Simulation summary

At the r2SCAN+rVV10 level, the etch step (*O)SiCl3 + Cl2(g) → *OCl + SiCl4(g) (Cl2 breaking the last Si-O back bond; once the site has reacted with 2 HCl) on α-cristobalite SiO₂(101) surface with a coverage of 4.9 Cl/nm² (A_cell = 1.63 nm²) shows an O–Cl distance of the newly created bond at the product geometry of 1.69 angstrom.